Simulation summary

Calculations on Mg$_4$Ag$_3$Ca$_3$F$_{17}$ in Pmc2$_1$ with r²SCAN+rVV10 yield an average volume per atom of 12.2 Å³ per atom.
With r²SCAN+rVV10, we obtain for Ca$_3$SiO$_6$ in C2/c an average volume per atom of 12.9 Å³ per atom.
Calculations on CsPt4Si4 in I422 with r2SCAN yield an average volume per atom of 19.1 Å³ per atom.
Calculations on Ti$_7$Ge$_{16}$OsO$_{48}$ in P2 with HSE06 yield an average volume per atom of 12.9 Å³ per atom.
With r2SCAN, we obtain for Cd$_2$Rb$_2$O$_3$ in C2/m an average volume per atom of 20.4 Å³ per atom.
Calculations on AcGe$_2$ in P4$_3$32 with r2SCAN yield an average volume per atom of 26.8 Å³ per atom.
Calculations on HfGe in I4$_1$/amd with r2SCAN yield an average volume per atom of 18.1 Å³ per atom.
With r²SCAN+rVV10, we obtain for Rb2Co3Ni6In6Sn5 in R-3m an average volume per atom of 20.5 Å³ per atom.
With r2SCAN, we obtain for Ti2CuZnSi2 in Pmn21 an average volume per atom of 14.0 Å³ per atom.
With r²SCAN+rVV10, we obtain for Al$_2$Zn$_3$As$_4$ in P-42m an average volume per atom of 21.1 Å³ per atom.
With r2SCAN, we obtain for NbTaK$_2$O$_6$ in P4mm an average volume per atom of 12.8 Å³ per atom.
Calculations on Zr6SiSb2 in P-62m with r2SCAN yield an average volume per atom of 21.7 Å³ per atom.